Simulation summary

crystal & space group & system & theory & result \\
\hline
CuGePSe & R3m, no. 160 & - & r2SCAN & DOS near E$_F$ (about ±0.4 eV) 0.167 states/eV per atom \\
Fe4CoNi11 & C2/m & neutral Ni-on-Fe antisite (next to 1 Co and 11 Ni), 48-atom cell & r2SCAN & DOS near E$_F$ (about ±0.4 eV) 0.615 states/eV per atom; spin polarization near E$_F$ -57.14 %; net spin magnetisation per cell 62.94 μB; highest spin moment of any atom 3.189 μB \\